{"formula": "Ti3Nb3Al2C4", "sg": "#156", "xc": "PET-OMAD-S (machine-learned potential)", "bulk modulus B0 [GPa]": 169}
{"formula": "Sc2BAlN4", "sg": "#123", "xc": "DFT (PBEsol)", "bulk modulus B0 [GPa]": 206}
{"formula": "rock-salt LaP", "sg": "#225", "xc": "DFT (PBE)", "bulk modulus B0 [GPa]": 73, "lab value": "bulk modulus = 67 GPa"}
{"formula": "Ga2AlNP2", "sg": "#44", "xc": "PET-OMat-S (machine-learned potential)", "bulk modulus B0 [GPa]": 97}
{"formula": "NbP2", "sg": "I4/mmm", "xc": "DFT (PBEsol)", "bulk modulus B0 [GPa]": 183}
{"formula": "ordered HgSe0.5S0.5", "sg": "#115", "xc": "PET-MAD-S 1.6+D3(BJ) (machine-learned potential)", "bulk modulus B0 [GPa]": 53}
{"formula": "Hf5ZrCN5", "sg": "#8", "xc": "PET-OMat-S (machine-learned potential)", "bulk modulus B0 [GPa]": 247}
{"formula": "BaGaBO3F2", "sg": "P-62c", "case": "on the lattice of BaAlBO3F2", "xc": "SevenNet-0 (machine-learned potential)", "bulk modulus B0 [GPa]": 77}
{"formula": "RuSe2", "sg": "#164", "xc": "DFT-LDA", "bulk modulus B0 [GPa]": 80}
{"formula": "Cd3GaC", "sg": "#221", "xc": "DFT-LDA", "bulk modulus B0 [GPa]": 81}
{"formula": "PbFe2SnO6", "sg": "#123", "xc": "PET-OMat-S (machine-learned potential)", "bulk modulus B0 [GPa]": 141}
{"formula": "ZrSiC2", "sg": "#156", "xc": "MACE-MPA-0 (machine-learned potential)", "bulk modulus B0 [GPa]": 146}